Calculated properties

formula & case & functional & remark & C_Q(¹⁷O) [MHz] & asymmetry parameter of the nuclear quadrupole interaction \\
\hline
a-InGaZnO₄ & O atom (bonded to 2 In and 1 Zn; 2.92 Å from the defect) at an O vacancy holding one H (charge +1; as H on metal; the missing O was bonded to 1 Ga and 3 Zn; nearest metals Zn at 1.8 Å, Zn at 1.9 Å, Zn at 2.6 Å, Ga at 3.0 Å and In at 3.4 Å) & r²SCAN & such values missed their lab check; a learned potential made the glass & 5.85 & 0.34 \\